rev-vdW-DF2//r2SCAN+rVV10 gives the etch step (*O)3SiF + H2O(g) → (*O)2SiF(OH) + *OH (H2O breaking the Si-O back bond) on amorphous SiO2 with 4.1 F per nm² (at the Si that starts bonded to F at 1.56, O at 1.61, O at 1.62 and O at 1.64 Å, whose 1.62 Å bond breaks, 1.45 nm² cell) (remark: not checked against measurements; one patch of a glass that a learned potential made; one site of one small amorphous model; the surface is metastable, as it has a lower form) a binding energy of the reactant to the surface (negative if bound) of -0.25 eV and a ΔE (separated reactants → product) of -0.96 eV.